With r2SCAN on HSE06 geometries, we obtain for a V_B center in hexagonal BN (at the measured lattice, charge -1, spin 1, about D3h symmetry, nucleus: B with 3 N at 1.44 to 1.45 Å, 3.3 Å from the atom with the most spin, mean of 6 alike) (remark: in a test radical the isotropic part was over 25% off the all-electron value) a ¹¹B isotropic HFCC of 0.02 MHz and an A_dip(¹¹B) (A∥ = A_iso + 2A_dip) of 0.36 MHz.